Fe2Co3Pt5(110) surface [P4/mmm], slab thickness = 5.7 Å by r2SCAN meta-GGA => surface energy σ 2.19 J/m^2
UCrO4(001) surface [P2_1/c], slab thickness = 5.3 Å by HSE06 hybrid DFT (remark: doubtful: it includes the strain energy of another functional's geometry) => surface energy σ 1.04 J/m^2